Calculated properties

LiMnRe3O12 (space group R3)
functional: r2SCAN+U
maximum atomic magnetic moment μ$_{max}$: 4.20 μ_B
net magnetization: 0.00 T
energy by which FM order is favored over the best competing order: -4 meV per magnetic atom

orthorhombic Sc$_2$VF$_9$ (scandium vanadium fluoride) (space group Cmmm)
functional: r2SCAN+U
maximum atomic magnetic moment μ$_{max}$: 1.54 μ_B
net magnetization: 0.00 T
energy by which FM order is favored over the best competing order: -8 meV per magnetic atom

tetragonal U$_2$TcN$_2$ (uranium technetium nitride) (space group I4/mmm)
functional: DFT (r2SCAN)
maximum atomic magnetic moment μ$_{max}$: 1.37 μ_B
net magnetization: 0.47 T
unsigned degree of spin polarisation at E$_F$: 63 %

tetragonal intermetallic CsNi$_8$Bi$_8$ (space group P422)
functional: r2SCAN+rVV10
remark: the magnetic order is undecided
maximum atomic magnetic moment μ$_{max}$: 0.43 μ_B
net magnetization: 0.00 T
unsigned degree of spin polarisation at E$_F$: 0.0 %
energy by which FM order is favored over the best competing order: -2 meV per magnetic atom

monoclinic VTcO$_4$ (vanadium technetium oxide) (space group Pc)
functional: r2SCAN+U
maximum atomic magnetic moment μ$_{max}$: 1.48 μ_B
net magnetization: 0.00 T
energy by which FM order is favored over the best competing order: -55.9 meV per magnetic atom

hexagonal MnO (manganese oxide) (space group P6$_3$/mmc)
functional: PBE+U
maximum atomic magnetic moment μ$_{max}$: 4.27 μ_B
net magnetization: 0.00 T
energy by which FM order is favored over the best competing order: -73 meV per magnetic atom
measured: MnO (rock-salt, Fm-3m): ordered moment = 4.7 μB (for Mn)

Ca3Fe2O5Br2 (space group Fmm2)
functional: DFT (r2SCAN)
maximum atomic magnetic moment μ$_{max}$: 3.60 μ_B
net magnetization: 0.00 T
energy by which FM order is favored over the best competing order: -370 meV per magnetic atom

orthorhombic KCrOsO$_6$ (potassium chromium osmium oxide) (space group Imma)
functional: r2SCAN+rVV10
remark: the magnetic order is undecided
maximum atomic magnetic moment μ$_{max}$: 1.50 μ_B
net magnetization: 0.29 T
unsigned degree of spin polarisation at E$_F$: 100 %
energy by which FM order is favored over the best competing order: -0.1 meV per magnetic atom

rhombohedral FeRhF$_6$ (iron rhodium fluoride) (space group R-3)
functional: DFT (r2SCAN)
maximum atomic magnetic moment μ$_{max}$: 3.97 μ_B
net magnetization: 0.60 T
energy by which FM order is favored over the best competing order: 2 meV per magnetic atom

rhombohedral Pr$_2$NiSiO$_6$ (space group R-3)
functional: DFT (r2SCAN)
remark: 4f moments left out
maximum atomic magnetic moment μ$_{max}$: 1.65 μ_B
net magnetization: 0.00 T
energy by which FM order is favored over the best competing order: -6 meV per magnetic atom

monoclinic Cs$_6$Fe$_2$O$_5$ (cesium iron oxide) (space group C2/m)
functional: DFT (r2SCAN)
maximum atomic magnetic moment μ$_{max}$: 3.10 μ_B
net magnetization: 0.00 T
energy by which FM order is favored over the best competing order: -102 meV per magnetic atom

monoclinic Sr$_2$CrUO$_6$ (strontium chromium uranium oxide) (space group P2$_1$/c)
functional: DFT (r2SCAN)
maximum atomic magnetic moment μ$_{max}$: 2.40 μ_B
net magnetization: 0.00 T
energy by which FM order is favored over the best competing order: -2 meV per magnetic atom